DFT results

vdW-DF2 predicts that RbKNa2SeS in Imm2 has a volume of 29.9 Å³ per atom.

DFT-PBEsol predicts that CoPtSi4 in P4/mmm has a resistivity times mean free path, ρλ (in the basal plane) of 15.30 10⁻¹⁶ Ω m², a resistivity times mean free path, ρλ (along c) of 19.21 10⁻¹⁶ Ω m², a Poisson's ratio (Hill average) of 0.366, a longitudinal speed of sound in a polycrystal of 5.835 km/s, a transverse speed of sound in a polycrystal of 2.683 km/s and an elastic Debye temperature of 372.9 K.

DFT-PBEsol predicts that hexagonal Gd2O2S (remark: without LO-TO splitting) has a highest zone-center phonon frequency of 434 cm⁻¹.

DFT-PBEsol predicts that CrGeS2 in R-3m (remark: not the ground state) has a longitudinal speed of sound in a polycrystal of 4.679 km/s, a transverse speed of sound in a polycrystal of 2.144 km/s and an elastic Debye temperature of 271.6 K.